cesium hexabromotellurate(IV) in #164 / r2SCAN+rVV10 / calculated density: 4.51 g/cc / energy above the convex hull of competing phases: 27 meV per atom / cohesive energy: 2.66 eV/atom
LiCaN in #62 / r2SCAN meta-GGA / calculated density: 2.39 g/cc / energy above the convex hull of competing phases: -37 meV per atom / cohesive energy: 3.59 eV/atom
AgAu3Se2 in #166 / r2SCAN+rVV10 / calculated density: 9.93 g/cc / energy above the convex hull of competing phases: 105 meV per atom / cohesive energy: 3.32 eV/atom
barium indium niobate in #225 / DFT (PBEsol) / calculated density: 6.80 g/cc